At the r2SCAN level, Ta substituting for Ti in TiMo2Al8 in Cm (1 in 5) shows a lattice constant a of 9.242 Å, a lattice constant b of 3.707 Å, a lattice constant c of 9.953 Å, a mean distance from the doped site to its 12 nearest neighbours of 2.803 Å and a change in volume per atom of 0.142 %. At the HSE06 level, the Pb_Si defect in 2H-silicon carbide in P6₃mc (x_Pb = 2.78%) shows a lattice constant a of 3.087 Å, a lattice constant c of 5.066 Å, a mean distance from the doped site to its 4 nearest neighbours of 2.138 Å and a change in volume per atom of 1.664 %. At the r²SCAN+D3(BJ) level, sulfur in P3₂ shows a lattice constant a of 7.559 Å and a lattice constant c of 4.367 Å. According to r2SCAN, Ga substituting for Mo in TaMoSi2C4 in P3m1 (1 in 4) has a lattice constant a of 3.174 Å, a lattice constant c of 10.87 Å, a mean distance from the doped site to its 4 nearest neighbours of 2.003 Å and a change in volume per atom of 0.261 %. According to r2SCAN, SiSn in Pmna has a lattice constant a of 4.191 Å, a lattice constant b of 8.543 Å, a lattice constant c of 5.943 Å, a density of 4.582 g/cm³, a mean distance to the nearest neighbour of 2.488 Å and a shortest distance between two atoms other than H of 2.376 Å. At the r2SCAN level, the Cd_Zn defect (site 3 of 5) in Ca2 In1 Zn7 in C222 (1 of 21 replaced) shows a lattice constant a of 6.065 Å, a lattice constant b of 6.072 Å, a lattice constant c of 10.71 Å, a mean distance from the doped site to its 4 nearest neighbours of 2.785 Å and a change in volume per atom of 1.308 %. At the PBEsol level, Fe1 Ir2 Pd1 in R3m shows a lattice constant a of 2.682 Å, a lattice constant c of 25.79 Å, a density of 16.96 g/cm³, a mean distance to the nearest neighbour of 2.564 Å and a shortest distance between two atoms of 2.525 Å. At the PBEsol level, the Si_Ge defect in Cu2 Ge2 U1 in I4/mmm (1 of 10 replaced) shows a lattice constant a of 3.964 Å, a lattice constant c of 10.25 Å, a mean distance from the doped site to its 5 nearest neighbours of 2.345 Å and a change in volume per atom of -0.686 %.